Q: What does r2SCAN give for the Nb 3d core level of 3R-NbS2 (reference: niobium, in space group 229)?
A: The VBM-referenced binding energy (BE) is 203.60 eV, the shift in binding energy is 1.30 eV, the initial-state term of the binding energy shift ΔEB is 1.11 eV and the BE shift due to core-hole screening is 0.19 eV.

Task: estimate the HSE06 result for the Zr 3d5/2 core level of orthorhombic SrZrO3 in Pnma, no. 62.
Answer: VBM-referenced binding energy (BE) 177.42 eV

Q: What does r2SCAN give for the Cd 3d core level of CdCN2 in R-3m, no. 166 (reference: cadmium, in space group 194)?
A: The VBM-referenced binding energy (BE) is 404.18 eV, the shift in binding energy is -1.02 eV, the initial-state term of the binding energy shift ΔEB is -2.72 eV and the BE shift due to core-hole screening is 1.70 eV.

Task: estimate the HSE06 result for the Mn 2p3/2 core level of MnPS3 in C2/m, no. 12.
Answer: VBM-referenced binding energy (BE) 638.15 eV

Task: estimate the HSE06 result for the Pb 4f7/2 core level of β-PbO.
Answer: VBM-referenced binding energy (BE) 134.58 eV

Q: What does r2SCAN give for the Ba 3d core level of Ba4P2O in Cmce, no. 64 (reference: barium, in space group 229)?
A: The VBM-referenced binding energy (BE) is 779.51 eV, the shift in binding energy is -0.99 eV, the initial-state term of the binding energy shift ΔEB is -1.98 eV and the BE shift due to core-hole screening is 1.00 eV.

Task: estimate the r2SCAN result for the O 1s core level of Bi4Si3O12 in I-43d, no. 220 (reference: IrO2, in space group 136).
Answer: VBM-referenced binding energy (BE) 528.70 eV, shift in binding energy -1.30 eV, initial-state term of the binding energy shift ΔEB -3.19 eV and BE shift due to core-hole screening 1.89 eV

Task: estimate the r2SCAN result for the O 1s core level of pyrochlore-type Sc2Si2O7 (reference: IrO2, in space group 136).
Answer: VBM-referenced binding energy (BE) 528.82 eV, shift in binding energy -1.18 eV, initial-state term of the binding energy shift ΔEB -3.34 eV and BE shift due to core-hole screening 2.15 eV

Q: What does HSE06 give for the Nb 3d5/2 core level of CuNbN2 in R-3m, no. 166?
A: The VBM-referenced binding energy (BE) is 203.68 eV.

Q: What does r2SCAN give for the Al 2p core level of chalcopyrite CuAlSe2 in I-42d (reference: aluminium, in space group 225)?
A: The VBM-referenced binding energy (BE) is 74.01 eV, the shift in binding energy is 1.31 eV, the initial-state term of the binding energy shift ΔEB is 0.55 eV and the BE shift due to core-hole screening is 0.76 eV.

Task: estimate the HSE06 result for the Sn 3d5/2 core level of nordenskiöldine (CaSn(BO3)2).
Answer: VBM-referenced binding energy (BE) 481.19 eV

Task: estimate the r2SCAN result for the B 1s core level of SrGaO(BO3) in Pccn, no. 56 (reference: ZrB2, in space group 191).
Answer: VBM-referenced binding energy (BE) 188.91 eV, shift in binding energy 1.01 eV, initial-state term of the binding energy shift ΔEB -2.08 eV and BE shift due to core-hole screening 3.09 eV

Task: estimate the r2SCAN result for the S 2p core level of Cu2ZnSiS4 in Pc, no. 7 (reference: 2H-TaS2, in space group 194).
Answer: VBM-referenced binding energy (BE) 162.34 eV, shift in binding energy 1.53 eV, initial-state term of the binding energy shift ΔEB 0.79 eV and BE shift due to core-hole screening 0.74 eV

Q: What does r2SCAN give for the O 1s core level of monoclinic Gd2O3 in C2/m (reference: IrO2, in space group 136)?
A: The VBM-referenced binding energy (BE) is 527.49 eV, the shift in binding energy is -2.51 eV, the initial-state term of the binding energy shift ΔEB is -3.86 eV and the BE shift due to core-hole screening is 1.36 eV.